{"formula": "BeCdSe2", "sg": "No. 122", "xc": "r²SCAN", "static dielectric constant ε0": 9}
{"formula": "Ba2SrWO6", "sg": "No. 12", "xc": "GGA-PBEsol", "static dielectric constant ε0": 27}
{"formula": "Ca3BrCl5", "sg": "No. 38", "xc": "r²SCAN", "static dielectric constant ε0": 10}
{"formula": "KGaSnS4", "sg": "No. 82", "case": "+1.5% (001) biaxial strain, out-of-plane dimension fixed", "xc": "GGA-PBEsol", "static dielectric constant ε0": 8}